{"formula": "ordered Sr0.5Ca1.5Li", "sg": "P4mm", "xc": "r²SCAN+SOC", "density of states within about 0.2 eV of the Fermi level [states/eV per atom]": 0.955}
{"formula": "NiAgAl4", "sg": "P4/mmm", "xc": "DFT (LDA)", "density of states within about 0.2 eV of the Fermi level [states/eV per atom]": 0.350, "shear modulus (Hill average) [GPa]": 46.45, "Young's modulus (Hill average) [GPa]": 122.1, "elastic constant C11 [GPa]": 171.6, "elastic constant C12 [GPa]": 73.65, "elastic constant C13 [GPa]": 87.27}
{"formula": "ScCdNi4", "sg": "F-43m", "xc": "mBEEF", "density of states within about 0.2 eV of the Fermi level [states/eV per atom]": 0.593}
{"formula": "ZrRuAuZn", "sg": "Pmmm", "xc": "r²SCAN+rVV10", "formation energy [eV/atom]": -0.40}
{"formula": "ordered Cd0.25Zn0.75O", "sg": "R-3m", "xc": "DFT-PBEsol", "remark": "doubtful: the gap is so narrow that the bands may be inverted", "hole mass (harmonic mean over directions) [m_e]": 0.752}
{"formula": "L12 TaIr3", "sg": "Pm-3m", "case": "2 GPa", "xc": "HISS", "lowest optical phonon at the zone centre (negative if imaginary) [cm⁻¹]": 136.0}
{"formula": "Mg2NbCu3", "sg": "P4/mmm", "xc": "DFT-PBEsol", "remark": "without LO-TO splitting", "highest zone-center phonon frequency [cm-1]": 263}
{"formula": "SrCu2Al3", "sg": "P6/mmm", "xc": "DFT-r2SCAN", "formation energy [eV/atom]": -0.32}
{"formula": "CrAu3", "sg": "Pm-3m", "xc": "DFT-PBEsol", "remark": "without LO-TO splitting", "highest zone-center phonon frequency [cm-1]": 185}
{"formula": "two-layer pseudowollastonite (CaSiO3)", "sg": "C2/c", "xc": "DFT-PBEsol", "lowest optical phonon at the zone centre (negative if imaginary) [cm⁻¹]": 64.70, "mean electronic relative permittivity": 2.910, "long-wavelength refractive index (mean over directions)": 1.706, "experimental value": "refractive index = 1.611 (pseudowollastonite, at 589 nm)"}
{"formula": "BaAu2As2", "sg": "P2_1/m", "xc": "DFT-r2SCAN", "lowest optical phonon at the zone centre (negative if imaginary) [cm⁻¹]": 36.98}
{"formula": "K2LaYO4", "sg": "P2/m", "case": "shear strain of +2.25% between the [010] and [001] directions", "xc": "DFT-PBEsol", "lowest optical phonon at the zone centre (negative if imaginary) [cm⁻¹]": 86.48, "mean electronic relative permittivity": 3.704, "long-wavelength refractive index (mean over directions)": 1.925}
{"formula": "BaMgCd", "sg": "P-6m2", "xc": "DFT-PBEsol", "elastic constant C13 [GPa]": 16.26, "elastic constant C33 [GPa]": 16.94, "elastic constant C44 [GPa]": 11.54, "Drude plasma energy (mean over directions) [eV]": 3.819, "Drude plasma energy (in the basal plane) [eV]": 4.168, "Drude plasma energy (along c) [eV]": 3.000}
{"formula": "La2ScCu", "sg": "P4mm", "xc": "SCAN", "formation energy [eV/atom]": -0.09}
{"formula": "gamma-TiCu", "sg": "P4/nmm", "case": "-1.5% (110) biaxial strain", "xc": "EAM (force field)", "energy relative to the unstrained cell [meV/atom]": 4.703, "mean in-plane stress, positive in tension [GPa]": -3.564}
{"formula": "Y2HfP3", "sg": "P-3m1", "xc": "PET-OMAD-S (machine-learned potential)", "bulk modulus [GPa]": 104}